DFT results

We ran TASK on Cu2TlBSe4 (space group I-4) and found that its hole mass (harmonic mean over directions) is 0.180 m_e. We ran WC on tetragonal Mg3BN3 (space group #123) (remark: doubtful: the gap is so narrow that the bands may be inverted) and found that its hole mass (harmonic mean over directions) is 0.999 m_e. When orthorhombic Mg2Zn4S5Se (space group #25) is calculated with BEEF-vdW (remark: doubtful: the gap is so narrow that the bands may be inverted), the hole mass (harmonic mean over directions) is 0.499 m_e. When hexagonal NaAlSbH (space group #186) is calculated with DFT-PBEsol, the hole mass (harmonic mean over directions) is 0.264 m_e, the shear modulus (Hill average) is 18.72 GPa, the Young's modulus (Hill average) is 46.16 GPa, the elastic constant C11 is 75.40 GPa and the elastic constant C12 is 24.37 GPa. When cubic KVCl6 (space group #216) is calculated with EV93 (remark: doubtful), the hole mass (harmonic mean over directions) is 2.120 m_e. When rhombohedral CsNa2ScCl6 (space group #146) is calculated with HISS (remark: doubtful), the hole mass (harmonic mean over directions) is 6.323 m_e. We ran DFT-PBEsol on tetragonal Cu2CdCl4 (space group #111) and found that its hole mass (harmonic mean over directions) is 1.349 m_e, its shear modulus (Hill average) is 7.55 GPa, its Young's modulus (Hill average) is 20.49 GPa, its elastic constant C11 is 29.61 GPa and its elastic constant C12 is 21.36 GPa. When KPbSeI (space group R3m) is calculated with DFT-PBEsol (remark: doubtful), the hole mass (harmonic mean over directions) is 1.187 m_e. We ran DFT (LDA) on monoclinic BaSr5S2Se4 (space group #8) and found that its hole mass (harmonic mean over directions) is 0.435 m_e. We ran DFT (LDA) on SrLi2Te2 (space group I4/mmm) (remark: doubtful) and found that its hole mass (harmonic mean over directions) is 0.454 m_e. When monoclinic La2Ti2O7 (space group #12) is calculated with DFT (LDA), the hole mass (harmonic mean over directions) is 1.477 m_e. When K2SrGeCl6 (space group R3) is calculated with BLYP (remark: doubtful), the hole mass (harmonic mean over directions) is 1.451 m_e. When orthorhombic Ga2BP3 (space group #44) is calculated with DFT (LDA), the hole mass (harmonic mean over directions) is 0.235 m_e. When trigonal Rb3Cl2Br (space group #164) is calculated with DFT-PBEsol (remark: doubtful), the hole mass (harmonic mean over directions) is 2.351 m_e. We ran DFT-PBEsol on monoclinic Cs2RbTlF4 (space group #10) (remark: doubtful) and found that its hole mass (harmonic mean over directions) is 1.479 m_e. We ran LDA (VWN) on rhombohedral RbScSe2 (space group #166) and found that its hole mass (harmonic mean over directions) is 0.368 m_e.